clean (110) surface of molybdenum, surface Mo atom (bonded to 10 Mo, and to O of the adsorbate; 0.1 Å above the adsorbate-free surface's top heavy atom; one of 2 alike) beside intact adsorbed SO2, coverage = 0.89/nm2 / r2SCAN ΔSCF on r2SCAN+rVV10 geometries (remark: at best metastable, as a reacted form is lower) / BE(Mo 3d5/2) relative to the Fermi edge with single-line experimental calibration 227.89 eV / ΔBE(Mo 3d5/2) vs. the substrate peak -0.01 eV / Mo 3d5/2 CLS in the initial-state approximation, relative to the substrate peak 0.13 eV / Mo 3d5/2 core-level shift from the substrate line (final-state part only) -0.14 eV